Task: estimate the r2SCAN+rVV10 result for the reaction IiPr → C9H15N2* + H* (by C-H scission; IiPr = 1,3-diisopropylimidazol-2-ylidene) on clean Cu(111) (1.48 nm² cell) (remark: not checked against measurements).
Answer: reaction energy (from the separated reactants to the adsorbed products, with the surface annealed) -1.72 eV

Task: estimate the optB88-vdW//rev-vdW-DF2 result for the Langmuir-Hinshelwood step hfac* + CH3CH2OH* → Hhfac* + CH3CH2O* on Rh(111) (Hhfac: hexafluoroacetylacetone (enol), hfac: hexafluoroacetylacetonate) (remark: not checked against measurements).
Answer: reaction energy (each species adsorbed separately) -0.14 eV

Q: What does rev-vdW-DF2//r2SCAN+rVV10 give for the reaction GeH3* → GeH2* + H* (decomposition of an adsorbed fragment; the group's H moves to a surface Si atom that is three or more bonds from its site, and its Ge atom bonds to a surface P atom that is two bonds from its site) at the two atoms of one dimer (Si-GeH3 and Si-H) on otherwise clean Si(001)-2×1 with one P atom at the nearest like top-layer site not bonded to the site (2.36 nm² cell) (remark: not checked against measurements; a bare dimer is flat rather than buckled in some state)?
A: The reaction energy is -0.21 eV and the reaction energy (to the product, at the best site found) is -0.91 eV.

Q: What does optB88-vdW//rev-vdW-DF2 give for decomposition of adsorbed CH3C(O)2CHC(CH3)O to adsorbed CH3C(CH)O and adsorbed CH3C(O)O on the Mo(321) surface (remark: not checked against measurements)?
A: The reaction energy (each species adsorbed separately) is -0.45 eV.

Q: What does rev-vdW-DF2 give for the H-transfer step from adsorbed CH2CHCH2 to the Ru(0001) surface, CH2CHCH2* → CH2CCH2* + H* (remark: not checked against measurements)?
A: The reaction energy (each species adsorbed separately) is -0.11 eV.

Q: What does ωB97M-V//r2SCAN+rVV10 give for the reaction O-H* + MoOCl4 → O-MoOCl3* + HCl on native oxide of molybdenum, modeled as amorphous MoO3 with 4.1 OH per nm² (1.46 nm² cell) (remark: not checked against measurements; one patch of a glass that a learned potential made)?
A: The reaction energy (from the separated reactants to the separated products) is -0.23 eV.

Task: estimate the HSE06-D3(BJ)//r2SCAN+rVV10 result for the reaction Si-H* + TiI4 → Si-I* + TiHI3 on 2×1-reconstructed Si(100) with both atoms of each dimer terminated by one H apiece (1.18 nm² cell) (remark: not checked against measurements).
Answer: reaction energy (from the separated reactants to the adsorbed products) -0.44 eV, reaction energy (from the separated reactants to the separated products) 0.71 eV and desorption energy of the gaseous product 1.15 eV

Task: estimate the HSE06-D3(BJ)//r2SCAN+rVV10 result for the reaction O-H* + TaCl5 → O-TaCl4* + HCl (first ligand exchange) on monoclinic HfO2(-111) with hydroxyl coverages of 2.3 OH/nm² (terminal) and 2.3 OH/nm² (bridging) (1.31 nm² cell) (remark: not checked against measurements).
Answer: reaction energy (from the separated reactants to the separated products, at the best site found) -2.44 eV

Task: estimate the r2SCAN on r2SCAN+rVV10 geometries result for the reaction Si-O + NH3 → Si-NH2 + H-O of one molecule with one Si-O bond in a-SiOₓ (x = 1.75, Si40O70 model) (at one 1.61 Å bond picked as typical, with the attacked Si bonded to 4 O, and the leaving O to 2 Si at an angle of 142° to the bond) (remark: the same calculation in r2SCAN+rVV10 missed its lab check on reaction energies; the glass is a bond-switching model).
Answer: reaction energy (from the free gas and the empty glass, negative if favourable) 1.35 eV

Task: estimate the RPBE//rev-vdW-DF2 result for the reaction Al(iPr-amd)(C2H5)* → Al(C2H5)* + iPr-amd* on Al/Ni-terminated NiAl(110) (iPr-amd: N,N'-diisopropylacetamidinate) (remark: this method puts whole depositions too far uphill).
Answer: reaction energy (each species adsorbed separately) 0.39 eV

Q: What does optB88-vdW//rev-vdW-DF2 give for the reaction cyclo[C(CH2)CHCHCHCH]* → cyclo[C(CH)CHCHCHCH]* + H* on Ir(111) (remark: not checked against measurements)?
A: The reaction energy (each species adsorbed separately) is 0.68 eV.

Q: What does HSE06-D3(BJ)//r2SCAN+rVV10 give for the reaction GeH3* + H* → GeH2* + H2(g) (elimination from an adsorbed fragment; the group's H leaves with the other site's H) at the two atoms of one dimer (Ge-GeH3 and Ge-H) on 2×1-reconstructed Si(001), otherwise H-terminated (2.36 nm² cell) (remark: not checked against measurements; the path's product lies well above the lowest)?
A: The reaction energy (to the separated products) is 2.24 eV, the reaction energy (to the adsorbed products, before desorption) is 2.13 eV and the desorption energy of the gaseous product is 0.10 eV.

Q: What does rev-vdW-DF2 give for the reaction HCO* → CH* + O* on Mo/Si-terminated tetragonal MoSi2(110) (remark: not checked against measurements)?
A: The reaction energy (each species adsorbed separately) is -1.37 eV.

Task: estimate the r2SCAN+rVV10 result for the etch step (*Ge)GeBr3 → *GeBr + GeBr2(g) (GeBr2 leaving; once the site has reacted with 2 Br2) on Ge(100)-2×1 with the dangling bond of every dimer atom saturated by one Br (1.28 nm² cell) (remark: this method missed its lab check on desorption; includes the strain of a crowded layer; may include the relief of strain in an etched pit; other bonds change too).
Answer: reaction energy (to the separated products) -0.21 eV and desorption energy of the gaseous product 0.38 eV

Task: estimate the optB88-vdW//r2SCAN+rVV10 result for the reaction HfCp2Me2 → Hf(C5H5)2Me* + Me* (HfCp2Me2 = bis(cyclopentadienyl)dimethylhafnium) on amorphous Al2O3 surface with an OH density of 7.2 nm⁻² (1.11 nm² cell) (remark: not checked against measurements; one patch of a glass that a learned potential made; other bonds change too; the slab has a lower form).
Answer: reaction energy (from the separated reactants to the adsorbed products, with the surface annealed) -1.60 eV

Task: estimate the rev-vdW-DF2 result for the reaction Ti(CH3)Cp2* → Ti(CH3)(Cp)* + (Cp)* on Si-terminated C54-TiSi2(111) (remark: this method puts whole depositions too far uphill; the surface itself rearranges).
Answer: reaction energy (each species adsorbed separately) 0.16 eV

Task: estimate the r2SCAN+rVV10//rev-vdW-DF2 result for formation of cyclo[CH(Si)CHCHCHCH]* and H* from cyclo[CH(SiH)CHCHCHCH]* on the CoSi(100) facet with Co/Si termination (remark: not checked against measurements; the slab's lower magnetic state isn't used).
Answer: reaction energy (each species adsorbed separately) 0.36 eV

Q: What does r2SCAN+rVV10//rev-vdW-DF2 give for the Langmuir–Hinshelwood step Al(CH3CH(CH2)CH3)3* + Ta(CH3)3Cl2* → Al(CH3CH(CH2)CH3)3Cl* + Ta(CH3)3Cl* on the Al-terminated Al3Ta(110) slab (remark: this method puts whole depositions too far uphill; an adsorbed state has a lower form, perhaps behind a barrier)?
A: The reaction energy (each species adsorbed separately) is -1.93 eV.

Q: What does RPBE//rev-vdW-DF2 give for the reaction AlH(CH3)2* → AlH(CH3)* + CH3* on Al/Ir-terminated IrAl(110) (remark: this method puts whole depositions too far uphill; a bond is so stretched that an adsorbate may be little more than its pieces)?
A: The reaction energy (each species adsorbed separately) is -0.32 eV.

Task: estimate the rev-vdW-DF2//r2SCAN+rVV10 result for the reaction N-H* + Si2Cl6 → N-SiCl3* + SiHCl3 (first ligand exchange; SiCl3 = trichlorosilyl) on β-Si3N4(0001) with mixed NH2 (6.0 per nm²) and NH (6.0 per nm²) termination (1.50 nm² cell) (remark: not checked against measurements).
Answer: reaction energy (from the separated reactants to the separated products) -1.08 eV, reaction energy (from the separated reactants to the adsorbed products, before desorption) -1.49 eV and desorption energy of the gaseous product 0.40 eV

Q: What does optB88-vdW//rev-vdW-DF2 give for MoOBr2* dissociation to MoOBr* and Br* on the Mo/N termination of β-Mo2N(001) (remark: this method puts whole depositions too far uphill)?
A: The reaction energy (each species adsorbed separately) is -0.94 eV.

Task: estimate the optB88-vdW//rev-vdW-DF2 result for the step in which adsorbed Al(CH3)2 and adsorbed ScI3 react to give adsorbed Al(CH3)2I and adsorbed ScI2 on Al/Sc-terminated Al3Sc(111) (remark: this method puts whole depositions too far uphill).
Answer: reaction energy (each species adsorbed separately) 0.98 eV

Q: What does rev-vdW-DF2 give for CH2NH2* → CH2NH* + H* on the Al-terminated RuAl(100) surface (remark: not checked against measurements)?
A: The reaction energy (each species adsorbed separately) is 0.32 eV.

Q: What does rev-vdW-DF2 give for the step TiCl4* + H* → TiCl3* + HCl* on Al3Ti(110) with Al termination (remark: this method puts whole depositions too far uphill)?
A: The reaction energy (each species adsorbed separately) is 1.73 eV.